Calculated properties

According to r²SCAN, C substituting for Si (site 7 of 10) in SnGe3Si10 [R3m] (1 in 30) has an energy of substitution of 1.73 eV. At the MACE-MPA-0 (machine-learned potential) level, substitutional bismuth on the tellurium site (BiTe) in Cd2Mg2S3Te [R3m] (1 in 4) shows an energy of substitution of 2.33 eV. At the r²SCAN level, a neutral potassium-site vacancy (VK) (4-fold site) in Fe2K6O5 [Cm] (26-atom cell, from the pure elements) (remark: doubtful: a label or description may not fit the structure that was computed) shows a formation enthalpy of 1.02 eV. At the HSE level, a (110)-cut slab of ScSbSe (about 11 Å thick (on the ordered crystal's own axes), with Al for the outermost Sc) shows an average DOS within approximately ±0.2 eV of the Fermi level of 0.394 states/eV per atom. At the HISS level, the (110) face of Mn2WSi [Fm-3m] (4.1 Å film) shows a magnetic moment per atom of 1.44 μ_B/atom. At the HISS level, the (110) surface of Nb3Au [P4/mmm] (11.9 Å film) shows an average DOS within approximately ±0.2 eV of the Fermi level of 0.639 states/eV per atom. At the DSH level, a neutral native oxygen interstitial (O_i) in Fischer's salt (CoK3N6O12) (44-atom cell) shows a calculated largest eigenvalue gap in the neighborhood of the Fermi level of 7.020 eV and a calculated energy gap between occupied and unoccupied states of 7.020 eV. According to LDA, a 2D sheet of CdTlFBr2 [P2_1/m] (1 layer) has an E_vac − E_CBM of 3.19 eV. According to r²SCAN, the (110) surface of Fe2Co2Ni [I4mm] (5.2 Å film) has an average DOS within approximately ±0.2 eV of the Fermi level of 0.821 states/eV per atom, a spin polarisation near the Fermi level of -58.91 % and a maximum spin magnetic moment on a single atom of 3.233 μ_B. At the LDA level, Na substituting for In in InN [F-43m] (1 in 16) (remark: doubtful) shows an energy of substitution of 3.35 eV. According to PET-MAD-S 1.6 (machine-learned potential), In3AlSbTe3 [Immm] has a shear modulus (VRH average) of 25.16 GPa, a polycrystalline Young's modulus (Hill) of 64.01 GPa, a maximum zone-centre phonon frequency ω_max of the modelled cell of 208.4 1/cm, an isotropic Poisson ratio (VRH) of 0.272, a polycrystalline longitudinal sound velocity of 3.531 km s⁻¹ and a transverse sound velocity vt of the polycrystalline aggregate of 1.976 km s⁻¹. At the r²SCAN level, Ga3In3As4Sb2 [Pm] shows a length of lattice vector a of 7.407 Å, a lattice constant b of 4.266 Å and a c-axis length of 10.50 Å. According to r²SCAN+SOC, the (001) face of Bi4ScMg2Ba2 [C2/m] (14.4 Å film) has an average DOS within approximately ±0.2 eV of the Fermi level of 0.200 states/eV per atom. At the HSE06+BSE level, CdNb2O6 [C2/m] shows a ground-state direct-exciton binding energy of 0.501 eV and a BSE refractive index at 589 nm of 2.239. At the HSE level, the (110) face of Sn3Ba2O8 [C2/m] (11.4 Å film) shows a surface energy per unit area of 0.80 J/m^2. According to GGA-PBEsol, Ni2LaBaAs2 [P-3m1] has a calculated VBM–CBM gap of 0.00 eV. According to r²SCAN, As substituting for S (site 2 of 3) in Rb2Ag4S3 [C2/m] (1 in 12) has an energy of substitution of 1.76 eV. According to HSE, a neutral hafnium-on-yttrium antisite (HfY) in Hf2YN3 [Immm] (30-atom cell, from the pure elements) (remark: doubtful: it includes the strain energy of another functional's geometry) has a formation enthalpy of 0.36 eV. According to AM05, substitutional yttrium on the lanthanum site (YLa) in Al3LaO6 [C2/c] (1 in 4) (remark: doubtful: it includes the strain energy of another functional's geometry) has an energy of substitution of 0.10 eV. At the SCAN+rVV10 level, substitutional gold on the niobium site (AuNb) in 2H-niobium(IV) sulfide [P6_3/mmc] (1 in 8) (remark: doubtful: the cells may differ in a second way, such as a distortion that only some of them made, so their differences needn't come from the stated change) shows an average DOS within approximately ±0.4 eV of the Fermi level of 0.424 states/eV per atom. According to HSE, the (110) face of GaZnFe4 [C2/m] (3.5 Å film) has an average DOS within approximately ±0.2 eV of the Fermi level of 0.262 states/eV per atom and a spin polarisation near the Fermi level of 48.41 %. At the HSE level, a neutral native sulfur interstitial (S_i) in ZnCd5STe5 [Pmm2] (24-atom cell) shows a calculated largest eigenvalue gap in the neighborhood of the Fermi level of 1.524 eV and a calculated energy gap between occupied and unoccupied states of 1.524 eV. At the LDA level, the (100) surface of Cs2TlCl5 [I4mm] (11.6 Å film) shows an ionization potential (IP) of 7.03 eV. At the LDA level, a neutral La interstitial in LaHCl2 [R3m] (28-atom cell) shows a total spin moment per cell of 3.002 μ_B and a maximum spin magnetic moment on a single atom of 0.638 μ_B.